1. LaAlSi2 (P-3m1): HISS+SOC DOS within ~0.2 eV of EF 0.232 states/eV per atom
2. HfZrCr4 (#216), substitutional vanadium impurity at the chromium site, 1 out of 16: vdW-DF DOS within ~0.4 eV of EF 0.874 states/eV per atom
3. FePd3 (#12), substitutional cadmium impurity at the palladium site (site 3 of 3), 1 out of 24: PBEsol+DMFT largest persistent d-electron local moment in the paramagnet 3.016 μB, largest instantaneous d-shell magnetic moment 3.119 μB
4. MgCd2ZnO4 (#8): PBEsol heat of formation -1.5 eV per atom
5. Pt2Te3 (R-3c), neutral Te vacancy, 30-atom cell, Te-rich: PET-OMat-S (machine-learned potential) ΔEf 1.7 eV
6. RhCo5Ni4 (#1), substitutional copper impurity at the nickel site (site 2 of 4), 1 out of 12: HSE06 (remark: doubtful: the cell isn't fully relaxed) substitution energy 0.4 eV
7. RbCl (#160), substitutional selenium impurity at the chlorine site (site 2 of 2), 1 out of 14: ωB97X (remark: doubtful: differences from other cells or methods may come from unequal k-meshes, smearings or other settings) highest spin magnetic moment among all atomic sites 0.529 μB
8. MgNi2Cu3 (#12), substitutional platinum impurity at the copper site, 1 out of 18: HSE06 substitution energy -1.1 eV
9. BaSrZnAs2 (#36), neutral arsenic-site vacancy (8-fold site), supercell size: 30 atoms: r2SCAN net spin magnetic moment per cell 1 μB, highest spin magnetic moment among all atomic sites 0.113 μB
10. LuBi3O6 (R-3): HLE17 calculated widest DOS gap near the Fermi level EF 3.359 eV, calculated energy separation between the highest filled and lowest empty states 3.359 eV
11. RuCo2Ni3Al6 (#10), substitutional indium impurity at the aluminum site (site 2 of 3), dopant: In, 8.33%: HSE06 (remark: doubtful) net spin magnetic moment per cell 4.999 μB
12. As2Sb2Te2Se (#11): LDA (remark: doubtful: it includes the strain energy of another functional's geometry) heat of formation 0.0 eV per atom
13. Hf4GaSnN2 (P-6m2), (11-20) surface, 4.8 Å film: HSE06 (remark: doubtful: it includes the strain energy of another functional's geometry) surface energy 1.8 J/m2
14. RbMgCrBr6 (#149), (11-20) face, slab thickness = 13.3 Å: optPBE-vdW calculated E_gap 1.0 eV
15. Ta5MoPt10 (#71): PET-OMAD-S (machine-learned potential) transverse sound velocity vt of the polycrystalline aggregate 2.380 km/s, Debye temperature derived from elastic moduli 317.7 K
16. AgTl2CrCl6 (#12), neutral chromium interstitial, supercell size: 30 atoms: DD-r²SCANH calculated energy separation between the highest filled and lowest empty states 0.932 eV, net spin magnetic moment per cell 15 μB, highest spin magnetic moment among all atomic sites 3.557 μB
17. Ba4ZnCdAs2Sb2 (#8): PBEsol E_onset (α = 10 μm⁻¹) 1.329 eV, 589 nm reflectivity 41.90 %, n(589 nm) 4.014, extinction coefficient at 589 nm 1.579, n(193 nm) 1.051, extinction coefficient at 193 nm 1.809
18. MgSc2Au4Al (#166): r2SCAN a-axis lattice constant 4.672 angstrom, cell length c 22.80 angstrom
19. Sr2Rh2GeSi (P4mm), neutral Si interstitial, 24-atom cell, from the pure elements: PBEsol ΔEf 0.2 eV
20. La2Pt2SbP (#156), (11-20) face, slab thickness = 4.4 Å: r2SCAN surface energy 1.0 J/m2
21. Al7As3Sb4 (#160), neutral antimony antisite on the arsenic site (site 2 of 3), supercell size: 42 atoms: HSE06 calculated widest DOS gap near the Fermi level EF 1.129 eV, calculated energy separation between the highest filled and lowest empty states 1.129 eV
22. HfTiGe4 (C2/m): r2SCAN a-axis lattice constant 9.621 angstrom, lattice constant b 3.167 angstrom, cell length c 7.184 angstrom
23. Au2SnBi (#59), (100) face, slab thickness = 11.0 Å: HISS+SOC calculated E_gap 0.0 eV
24. NaTl2BiI6 (#146): PBEsol elastic stiffness coefficient c13 11.53 GPa, elastic stiffness coefficient c33 13.26 GPa, elastic stiffness coefficient c44 4.38 GPa, Poisson's ratio νH in the Hill approximation 0.398
25. LaRhSn5 (#123), substitutional antimony impurity at the tin site (11-fold site), 1 out of 20: rev-vdW-DF2 (remark: doubtful: it includes the strain energy of another functional's geometry) substitution energy 0.3 eV
26. Ni2V2O7 (#12): PBEsol+U highest spin magnetic moment among all atomic sites 1.697 μB
27. MgBe2P2 (#164), neutral phosphorus-site vacancy, supercell size: 45 atoms: rMS-RPBEl calculated widest DOS gap near the Fermi level EF 1.417 eV, calculated energy separation between the highest filled and lowest empty states 0.000 eV
28. MgYPt2 (Fm-3m): r²SCAN+SOC average volume per atom 19 Å^3/atom
29. TiNiAl2 (#123), (110) face, slab thickness = 6.0 Å: MS1 E_vac − EF 4.4 eV
30. V7Ir (#139), neutral vanadium antisite on the iridium site, supercell size: 32 atoms: HISS DOS within ~0.4 eV of EF 0.875 states/eV per atom
31. Sr5Ga2Sn (#69), neutral gallium-site vacancy, supercell size: 32 atoms: HSE06 DOS within ~0.4 eV of EF 0.631 states/eV per atom
32. MnCr2GeS6 (R3), neutral Cu interstitial, 30-atom cell, from the pure elements: PBEsol ΔEf 0.7 eV